reaction Ru(cod)(CO)3* → Ru(cyclo[CCH2CH2CHCHCH2CH2CH])(CO)3* + H* on Ru(0001) precovered with 10.1 H per nm², 1.59 nm² cell, cod: 1,5-cyclooctadiene / rev-vdW-DF2 (remark: this method missed its lab check on clean surfaces' barriers; the barrier may be far too high, as the path may not begin at the reactant's lowest pose; the search may have missed a lower arrangement of the layer; only an estimate, as no saddle converged) / transition-state energy relative to the gas-phase reactant -2.99 eV / change in transition-state energy from the clean surface, with both energies relative to the gas 0.76 eV